Computed values

Te₈S in C2, No. 5 | HSE06 hybrid DFT | computed energy band gap: 1.09 eV
Ti₂Nb₂O₉ in Pmmn, No. 59 | r2SCAN meta-GGA | E_f: -3.05 eV/atom
ilmenite-type ZnTiO3 in R-3 | a symmetry test for polarity (on r²SCAN's structure) | intrinsic ferroelectric switching field E_sw: 0 MV/cm
Hf₃O(101̄0) surface in R3̄c, No. 167 | r2SCAN meta-GGA | surface energy γ: 2.13 J/m^2
Na₂BiTi₂TaO₃F₁₂ in Cc, No. 9 | r²SCANh | atomic volume: 14.4 Å3/atom
1T'-tantalum ditelluride | r²SCAN+rVV10 | elastic shear modulus: 26 GPa | Young modulus: 65 GPa
RbSr₁₀SnSb₉ in Iba2, No. 45 | r²SCANh | magnetic moment: 0.00 μB/atom
Sc3ZrTiN5 in R3m | r2SCAN meta-GGA | magnetic moment: 0.00 μB/atom
TlSnF₆ in R3̄, No. 148 | r2SCAN meta-GGA | √⟨v_F²⟩: 1.19 10⁵ m/s | a-axis plasma frequency: 0.31 eV | b-axis plasma frequency: 0.31 eV | plasma frequency along the c axis: 0.37 eV
BiTaO₄ (bismuth tantalate) in Pnna, No. 52 | DD-r²SCANH with spin-orbit coupling | DD-r²SCANH E_g(min. direct) − E_g(fundamental): 0.00 eV
Ca₂MgTe₃ in R3̄m, No. 166 | ensemble Monte Carlo (on r²SCAN's valleys corrected by HSE06) | electron drift mobility in the field direction from Monte Carlo simulation: 120 cm2/V·s | ensemble-averaged electron energy at a field strength of 100 kV/cm: 0.174 eV | transient electron drift velocity averaged over the initial 50 nm at 100 kV/cm: 0.96 10⁷ cm/s | drift velocity of electrons in an electric field of 100 kV/cm: 1.02 10⁷ cm/s
ZrW₂O₈ (zirconium tungstate) in C2/m, No. 12 | r2SCAN meta-GGA | bulk modulus B_0: 21 GPa [measured: ZrW2O8 (cubic, P213): bulk modulus = 72.5 GPa]